First-principles data

compound; case; theory; remark; result
N_O near the a-Al2O3/a-InGaZnO4 interface; 2.7 Å from interface 2 in a-InGaZnO4, coordinated by 1 Ga, 2 In and 1 Zn; HISS; "one site in one model; the defect moves or rebonds away from this site; not converged with the cell's size; an unsure charge correction; the same calculation in HSE06 missed its lab check"; transition level above valence band of amorphous InGaZnO4 (+5/+4) 1.63 eV
nitrogen on the oxygen site with added hydrogen near the interface of a-SiO2 on a-InGaZnO4; depth in a-InGaZnO4 = 6.3 Å, relative to interface 2; HSE06; "one site in one model; a metastable level; includes a wider rearrangement of the stack; this method missed its lab check"; transition level above valence band of amorphous InGaZnO4 (+1/0) 1.38 eV
In_Hf near the a-HfO2/a-InGaZnO4 interface; distance to interface 1 = 0.4 Å, in a-HfO2, O coordination number 6; HISS; "one site in one model; a metastable level in HSE06; includes a wider rearrangement of the stack; involves a charge at which the stack's own anions bond to each other; not converged with the cell's size; the same calculation in HSE06 missed its lab check"; transition level above valence band of amorphous InGaZnO4 (+1/0) 2.61 eV